DFT results

a-InGaZnO₄ at a low density of 4.75 g/cm³, In atom (with a share of the trapped electrons; neighbours O at 2.16, 2.19 and 2.30 Å; nearest metal In at 2.90 Å; 3.25 Å from the defect) at an O vacancy holding one H (charge -1; as H on metal; the missing O was bonded to 2 In and 1 Ga; nearest metals Ga at 1.8 Å, In at 2.2 Å, Zn at 2.7 Å, Ga at 3.0 Å and In at 3.2 Å) by HSE06 on r2SCAN geometries (remark: such values missed their lab check, which had only other elements; a learned potential made the glass; it may ionize in a larger cell; metals trap two of the electrons, and in HSE06 such forms are almost never as stable as charge +1) -> ¹¹⁵In quadrupole coupling C_Q (eQV_zz/h) -347 MHz, asymmetry parameter of the nuclear quadrupole interaction 0.27
amorphous In-Zn mixed oxide with a molar In-to-Zn ratio of 5:1, In atom (bonded to 6 O at 2.10 to 2.30 Å), quenched structure 1, no defects by r2SCAN with semicore states (remark: such values missed their lab check, which had only other elements; a learned potential made the glass) -> ¹¹⁵In quadrupole coupling C_Q (eQV_zz/h) -193 MHz
amorphous In₂O₃ (a-In₂O₃), In atom (with a share of the trapped electrons; neighbours O at 2.07, 2.08 and 2.16 Å; nearest metal In at 3.05 Å; 1.76 Å from the defect) at an O vacancy (charge 0; the missing O was bonded to 4 In; nearest metals In at 1.8 Å, In at 2.2 Å, In at 2.9 Å, In at 3.0 Å and In at 3.1 Å) by LAK on r2SCAN geometries (remark: such values missed their lab check, which had only other elements; a learned potential made the glass; it may ionize in a larger cell; includes a lasting rearrangement of the glass) -> ¹¹⁵In quadrupole coupling C_Q (eQV_zz/h) 220 MHz, asymmetry parameter of the nuclear quadrupole interaction 0.12
amorphous In-Ga-Zn oxide (In:Ga:Zn = 1:1:2), In atom (with a share of the trapped electrons; neighbours O at 2.07, 2.27, 2.28 and 2.32 Å; nearest metal Zn at 2.56 Å; 1.97 Å from the defect) at an O vacancy holding one H (charge -1; as H on metal; the missing O was bonded to 1 In and 2 Zn; nearest metals Zn at 1.6 Å, Zn at 1.9 Å, In at 2.0 Å, Zn at 3.0 Å and Zn at 3.1 Å) by HSE06 on r2SCAN geometries (remark: such values missed their lab check, which had only other elements; a learned potential made the glass; it may ionize in a larger cell; metals trap two of the electrons, and in HSE06 such forms are almost never as stable as charge +1) -> ¹¹⁵In quadrupole coupling C_Q (eQV_zz/h) -447 MHz, asymmetry parameter of the nuclear quadrupole interaction 0.39